DFT results

r2SCAN meta-GGA run on tetragonal (P42/nmc) Hf0.5Zr0.5O2 with Si on 6.25% of the cation sites, clamped to the polar phase's (111) plane at +1% biaxial strain, in its own lowest orientation, one quasi-random Hf15Zr15Si2O64 cell (remark: the same calculation in r2SCAN+rVV10 missed its lab check; the monoclinic phase is strongly distorted; the tetragonal cell is distorted, and is tetragonal only on average) finished: energy relative to the monoclinic film = -52.7 meV per formula unit
rev-vdW-DF2 run on the reaction CHNH* → CNH* + H* on Ni-terminated δ-Ni2Si(100) (axes b < a < c) (remark: not checked against measurements) finished: reaction energy (each species adsorbed separately) = 0.32 eV
HSE06 hybrid DFT run on Li interstitial impurity inside a free-standing trigonal-prismatic (2H) WSe2 monolayer (remark: a further charge may be stable) finished: highest stable charge = 0.00 e, lowest stable charge = -1 e
PBE0-D3(BJ) run on gas-phase reaction Zn(NiPr2)2 → ZnH(NiPr2) + iPrN=CMe2 finished: magnitude of the transition state's imaginary frequency = 695 cm-1, C-H distance in the transition state (breaking bond) = 1.618 Å, Zn-N distance in the transition state (breaking bond) = 2.030 Å, Zn-H distance in the transition state (forming bond) = 1.696 Å
r2SCAN meta-GGA run on In-Zn-O in the amorphous phase (In:Zn at. ratio 2:1), O atom (bonded to 2 In and 2 Zn; 2.95 Å from the defect) at interstitial H (charge -1; as H on metal; nearest metals Zn at 1.7 Å, In at 1.8 Å, Zn at 3.0 Å, In at 3.2 Å and In at 3.3 Å) (remark: such values missed their lab check; a learned potential made the glass; usually not the lowest form at this charge; the sign means little, as η is near 1) finished: quadrupole coupling C_Q of ¹⁷O = -1.67 MHz, field-gradient asymmetry η = 0.95
HSE06 on r2SCAN geometries run on amorphous indium gallium zinc oxide with an atomic ratio of In:Ga:Zn = 1:2:1, Ga atom (bonded to 4 O; 3.88 Å from the defect) at an O vacancy holding two H (charge 0; as two H on metals; the missing O was bonded to 3 In; nearest metals In at 2.1 Å, In at 2.1 Å, In at 2.1 Å, Ga at 3.2 Å and Zn at 3.7 Å) (remark: such values missed their lab check; a learned potential made the glass) finished: quadrupole coupling C_Q of ⁷¹Ga = 16.4 MHz
r2SCAN+rVV10//rev-vdW-DF2 run on the reaction Co(acac)3* + H* → Co(acac)2* + Hacac* on Al/Co-terminated CoAl(110), Hacac: acetylacetone (enol), acac: acetylacetonate (remark: the same calculation in rev-vdW-DF2 missed its lab check; the energy of spin polarization is rev-vdW-DF2's; may be too high, as its change with spin is borrowed; a lower minimum lies just before the saddle; DFT didn't follow the whole path; the slab's lower magnetic state isn't used) finished: activation barrier from the separately adsorbed reactants = 1.94 eV
rev-vdW-DF2 run on the reaction Al(CH3)2F* → Al(CH3)2* + F* on Al-terminated Al3Ti(110) (remark: further bonds break past the saddle) finished: Al-F distance in the transition state (breaking bond) = 2.95 Å, magnitude of the transition state's imaginary frequency (rigid slab) = 67 cm-1, net Bader charge on the adsorbate in the transition state = -1.19 e, zero-point correction to the forward barrier = -0.03 eV
HSE06-D3(BJ)//r2SCAN+rVV10 run on otherwise clean GaN(10-10), reaction OH* → O* + H* (decomposition of an adsorbed fragment; the group's H moves to a surface N atom that is three or more bonds from its site, and its O atom bonds to a surface Ga atom that is two bonds from its site) at two bonded surface atoms (Ga-OH and N-H), 1.32 nm² cell (remark: not checked against measurements) finished: reaction energy = 0.91 eV, reaction energy (to the product, at the best site found) = 0.43 eV
HISS run on O vacancy decorated with 2 F atoms near the amorphous Al2O3/amorphous InGaZnO4 interface, 1.4 Å into the amorphous Al2O3 from interface 2 (remark: one site in one model; a nearby site is lower; a lower state of another sort isn't counted; a lower structure may be missing; not checked against measurements) finished: binding energy (positive if bound) relative to 2 free F atoms (Fermi level at the VBM of amorphous InGaZnO4) = 3.35 eV, binding energy (positive if bound) relative to 2 free F atoms (Fermi level at mid-gap of amorphous InGaZnO4) = 6.91 eV, binding energy (positive if bound) relative to 2 free F atoms (Fermi level at the CBM of amorphous InGaZnO4) = 10.46 eV
r2SCAN ΔSCF on r2SCAN+rVV10 geometries run on gaseous diethylamine (HNEt2), N atom (bonded to H and 2 C), isolated molecule finished: core-level N 1s binding energy (from the vacuum level, calibrated to one measured line) = 404.44 eV, core-level N 1s binding-energy shift (relative to N bonded to 3 H in gaseous NH3) = -1.08 eV, initial-state part of the N 1s shift (relative to N bonded to 3 H in gaseous NH3) = 0.08 eV, final-state (screening) part of the N 1s shift (relative to N bonded to 3 H in gaseous NH3) = -1.16 eV
r2SCAN+rVV10 run on fully passivated Si(100)-2×1 with one OH on each dimer atom along one side of the row and one H on each along the other, band of the antisymmetric deformation of CH3 bonded to N (the higher in wavenumber of 2 such; 3 modes per cell) at the reacting site after the step O-H* + Hf(NEtMe)4 → O-Hf(NEtMe)3* + HNEtMe, 1.2 nm² cell (remark: the product may have lower forms) finished: share of the named motion in the band = 73 %
DFT (PBEsol) run on 3C-GaP, N(i) diffusion, path: the lowest for long-range travel, charge 0 (remark: not checked against measurements) finished: migration barrier = 1.05 eV, migration volume (positive if pressure raises the barrier) = -0.6 Å³, slope of the migration barrier with tensile biaxial strain in the (001) plane (minimum over orientations) = -47 meV/%, slope of the migration barrier with tensile biaxial strain in the (001) plane (maximum over orientations) = 105 meV/%, slope of the migration barrier with tensile strain under uniaxial stress along [110] (minimum over orientations) = -23 meV/%, slope of the migration barrier with tensile strain under uniaxial stress along [110] (maximum over orientations) = 65 meV/%
r2SCAN ΔSCF run on amorphous indium gallium zinc oxide with an atomic ratio of In:Ga:Zn = 3:1:1, O atom (of a hydroxyl; neighbours In at 2.12 Å (which has 7 O), In at 2.18 Å (6 O); H at 0.992 Å; 0.99 Å from the defect) at interstitial H (charge +1; as a hydroxyl; nearest metals In at 2.4 Å, In at 2.8 Å, Zn at 2.8 Å, In at 2.8 Å and In at 2.9 Å) (remark: a learned potential made the glass; without the cell's charged background, about 0.2 eV higher per unit of positive charge) finished: core-level O 1s binding-energy shift (relative to its element's mean in the defect-free film) = 0.97 eV
LAK on r2SCAN geometries run on amorphous In-Ga-Zn oxide (In:Ga:Zn = 3:1:2), O atom (bonded to 3 In and 1 Zn at 2.00 to 2.24 Å), defect-free, quenched sample 4 (remark: such values missed their lab check; a learned potential made the glass; the sign means little, as η is near 1) finished: quadrupole coupling C_Q of ¹⁷O = -2.47 MHz
r2SCAN+rVV10 run on a-SiCN:H with 39 at.% H (modeled as Si36N22C28H54), reaction Si-N + H2O → Si-OH + H-N of one molecule with one Si-N bond, at one 1.72 Å bond picked as typical, with the attacked Si bonded to 3 N and 1 C, and the leaving N to 1 H and 2 Si at angles of 118° and 128° to the bond, at the transition state (remark: the glass is a bond-switching model; other bonds change too; leaves out any barrier to the bond's final parting) finished: Bader charge of the attacked Si = 3.02 e, Bader charge of the leaving N = -1.84 e, Bader charge of the molecule's O = -1.42 e, Bader charge of the transferred H = 0.53 e
a collision-limit estimate on CCSD(T)//PBE0-D3(BJ) run on gas-phase reaction YCp3(CO) → YCp3 + CO (remark: not checked against measurements) finished: log10 of an upper bound on the high-pressure rate constant in s⁻¹ (200 °C) = 12.9
r2SCAN+rVV10 run on GaN in the flat-layer P6_3/mmc-type hexagonal structure (planarity imposed), 4.17% of cation sites occupied by B, clamped to the wurtzite phase's (0001) plane at +2% biaxial strain, one quasi-random Ga46B2N48 cell finished: effective coordination number of Ga = 3.3, mean bond length of Ga = 1.890 Å, effective coordination number of B = 3.0, mean bond length of B = 1.507 Å, effective coordination number of N = 3.0, mean bond length of N = 1.843 Å
DFT (PBEsol) run on tetragonal P42/nmc ZrO2 with Gd substituting 6.25% of the cation sites and charge-compensating vacancies on 1.56% of the O sites, clamped to the polar phase's (001) plane at +2% biaxial strain, in its own lowest orientation, one quasi-random Zr30Gd2O63 cell (remark: not checked against measurements; the tetragonal cell is distorted, and is tetragonal only on average) finished: mean optical permittivity = 5.27
HSE06 hybrid DFT run on zinc-blende GaAs [F-43m], Se on As's site, charge +1 finished: distance from Se to Ga (the 4 nearest Ga) = 2.56 Å, stretching force constant between Se and Ga (the 4 nearest Ga) = 2.8 eV/Å²
DFT (PBEsol) run on N-doped Pca2₁ ZrO2 with N substituting on 6.25% of the anion sublattice and compensating O vacancies on 3.12% of O sites, stress-free, Zr32O58N4 cell (remark: not checked against measurements; the polar phase is strongly distorted; a more distorted form of the stress-free polar phase is lower) finished: Hill bulk modulus = 213 GPa, Hill shear modulus = 92 GPa
r2SCAN meta-GGA run on Mo2C [#60], H(i) diffusion, at the highest saddle for diffusion along [001], H next to 3 Mo and 1 C (remark: rough, from a coarse k-mesh) finished: relaxation volume = 3.3 Å³
r2SCAN+rVV10//rev-vdW-DF2 run on the reaction PtSi(s) + Pt(MeCp)(CH3)3(g) → Pt2Si(s) + 5 C(s) + 4 CH4(g) (remark: this method missed its lab check, putting depositions too far uphill) finished: electronic reaction energy = -5.88 eV, reaction free energy with each gas at 1 bar (200 °C) = -7.52 eV, reaction free energy with each gas at 1 bar (300 °C) = -7.82 eV, reaction free energy with each gas at 1 bar (400 °C) = -8.11 eV
r2SCAN meta-GGA run on V_O defect in amorphous In-Ga oxide, In/Ga = 1/2, Fermi level at the conduction band minimum, against ½O2 (remark: a learned potential made the glass; not checked against measurements) finished: standard deviation over sites of the formation energy (charge +2) = 0.79 eV